According to HSE06 on r2SCAN+rVV10 geometries, a free-standing (10-10) film of 4 cation layers cut from hexagonal (P-3m1) La2O3 (indexed on a 3.9 × 3.9 × 6.1 Å cell, 2×1 cell, with 2 HF taken up on each face per 48 Å² cell) (remark: not checked against measurements; sensitive to the arrangement of H) has an absolute electrostatic potential energy difference between the vacuum regions on either side of the slab of 0.01 eV.
At the r2SCAN+rVV10 level, a vacuum-separated HfO2 (101) slab containing 8 cation planes and constructed from the nonpolar orthorhombic structure (space group Pbcn) (indexed on a 4.9 × 5.7 × 5.2 Å cell, with 2 H2O taken up on each face per 41 Å² cell) (remark: not checked against measurements; sensitive to the arrangement of H) shows an absolute electrostatic potential energy difference between the vacuum regions on either side of the slab of 0.00 eV.
At the LDA on r2SCAN+rVV10 geometries level, a P42/mnm bct AlN (100) film, free-standing, 6 cation layers (indexed on a 5.3 × 5.3 × 3.1 Å cell, 2×1 cell, with 2 H2O taken up on each face per 33 Å² cell) (remark: not checked against measurements; sensitive to the arrangement of H) shows an absolute electrostatic potential energy difference between the vacuum regions on either side of the slab of 0.00 eV.
At the r2SCAN on r2SCAN+rVV10 geometries level, a free-standing (100) film of 6 cation layers cut from antipolar orthorhombic (Pbca) Hf0.5Zr0.5O2 (indexed on a 10.0 × 5.2 × 5.1 Å cell, Hf and Zr in alternate planes, with 1 NH3 taken up on each face per 27 Å² cell) (remark: not checked against measurements; sensitive to the arrangement of H) shows an absolute electrostatic potential energy difference between the vacuum regions on either side of the slab of 0.02 eV.
At the HSE06 on r2SCAN+rVV10 geometries level, a free-standing (010) film of 5 cation layers cut from polar orthorhombic (Pca21) ZrO2 (polar axis c, bare) (remark: not checked against measurements; it may have no barrier to the lower form; only metastable) shows an absolute electrostatic potential energy difference between the vacuum regions on either side of the slab of 0.11 eV.
At the LDA on r2SCAN+rVV10 geometries level, a free-standing (111)-cut slab of Pbca TiO2 (brookite) containing 4 layers of metal atoms (indexed on a 9.2 × 5.4 × 5.1 Å cell, with 4 HF taken up on each face per 74 Å² cell) (remark: not checked against measurements; sensitive to the arrangement of H) shows an absolute electrostatic potential energy difference between the vacuum regions on either side of the slab of 0.01 eV.
At the r2SCAN on r2SCAN+rVV10 geometries level, free-standing rs-ZnO(110) (bulk space group Fm-3m, thickness of 10 cation layers) (2×2 cell, with 5 H2O taken up on each face per 51 Å² cell) (remark: not checked against measurements; some molecules are loosely bound and turn easily; sensitive to the arrangement of H) shows an absolute electrostatic potential energy difference between the vacuum regions on either side of the slab of 0.01 eV.